First-principles data

gas-phase proton-transfer reaction Rh(CH2CHCH2)3 + PH3 → Rh(CH2CHCH2)2(PH2) + CH3CHCH2
functional: r²SCAN-D4//ωB97X-D3(BJ)
remark: the same calculation in ωB97M-V missed its lab check on activation energies
activation enthalpy at 298 K relative to the separated reactants on the singlet surface: 13.6 kJ mol⁻¹

the gas-phase protolysis Nb(CH3)3Cl2 + N2H4 → Nb(NH2NH)(CH3)2Cl2 + CH4
functional: ωB97M-V//ωB97X-D3(BJ)
remark: this method missed its lab check on activation energies
activation enthalpy at 298 K relative to the separated reactants on the singlet surface: 11.1 kJ mol⁻¹

gas-phase proton-transfer reaction Mo(NH2)Cl4 + NH3 → Mo(NH2)2Cl3 + HCl
functional: PW6B95-D3(BJ)//ωB97X-D3(BJ)
remark: the same calculation in ωB97M-V missed its lab check on activation energies
enthalpy barrier at 298 K with respect to the free reactants on the doublet potential energy surface: 30.4 kJ mol⁻¹

the gas-phase reaction Mo(N(CH3)2)4 + cyclo[NHSiH2NHSiH2] → Mo(cyclo[NSiH2NHSiH2])(N(CH3)2)3 + HN(CH3)2, second reactant: a molecular model of a silazane ring of two Si; surface modeled: silicon nitride
functional: PBE0-D3(BJ)//ωB97X-D3(BJ)
remark: not checked against measurements; a structure keeps a stray imaginary mode
activation enthalpy at 298 K relative to the separated reactants on the singlet surface: 39.6 kJ mol⁻¹

gas-phase proton-transfer reaction SiFI3 + HI → SiI4 + HF
functional: ωB97M-V//ωB97X-D3(BJ)
remark: this method missed its lab check on activation energies
activation enthalpy at 298 K relative to the separated reactants on the singlet surface: 185.8 kJ mol⁻¹

gas-phase ligand exchange CpNi(allyl) + SiCl(CH3)3 → CpNiCl + Si(CH2CHCH2)(CH3)3
functional: PBE0-D3(BJ)//ωB97X-D3(BJ)
remark: not checked against measurements
298 K activation enthalpy for the triplet channel measured from the separated-reactant asymptote: 137.5 kJ mol⁻¹

gas-phase reaction Hf(CH3)2Cp2 + Si(OH)3(Si(OH)3) → Hf(Si(OH)3)(CH3)2Cp + Si(OH)3(cyclo[CHCHCHCHCH]), second reactant: a molecular model of an oxygen vacancy, which is an Si-Si bond; surface modeled: silica
functional: r²SCAN-D4//ωB97X-D3(BJ)
remark: not checked against measurements; the saddle lies below the separated products; another of the model's groups binds in the highest saddle, which may lie too low; part of the path wasn't followed, so the barrier may be higher; a far lower saddle may exist
activation enthalpy at 298 K relative to the separated reactants on the singlet surface: 115.4 kJ mol⁻¹

protolysis of Al(CH3CH(CH3)O)(CH3)2 by HBr in the gas phase, giving Al(CH3CH(CH3)O)(CH3)Br and CH4
functional: ωB97M-V//ωB97X-D3(BJ)
remark: this method missed its lab check on activation energies
activation enthalpy at 298 K relative to the separated reactants on the singlet surface: 8.7 kJ mol⁻¹

the gas-phase ligand exchange MoF6 + In(CH3)3 → Mo(CH3)F5 + In(CH3)2F
functional: PW6B95-D3(BJ)//ωB97X-D3(BJ) (ωB97X-V for some structures)
remark: not checked against measurements
activation enthalpy at 298 K relative to the separated reactants on the singlet surface: 18.6 kJ mol⁻¹

IrCl(CO)3 + SiH2I2 → IrI(CO)3 + SiH2ClI (gas-phase ligand exchange)
functional: PW6B95-D3(BJ)//ωB97X-D3(BJ)
remark: not checked against measurements
activation enthalpy at 298 K relative to the separated reactants on the singlet surface: 45.6 kJ mol⁻¹

the gas-phase protolysis Mo(OH)Cl4 + H2O → Mo(OH)2Cl3 + HCl
functional: CCSD(T)//ωB97X-D3(BJ)
remark: the same calculation in ωB97M-V missed its lab check on activation energies; its basis overbinds saddles with such heavy atoms, so the barrier is probably too low
enthalpy barrier at 298 K with respect to the free reactants on the doublet potential energy surface: 7.6 kJ mol⁻¹

gas-phase proton-transfer reaction HfFI3 + HF → HfF2I2 + HI
functional: PW6B95-D3(BJ)//ωB97X-D3(BJ)
remark: the same calculation in ωB97M-V missed its lab check on activation energies
activation enthalpy at 298 K relative to the separated reactants on the singlet surface: 2.0 kJ mol⁻¹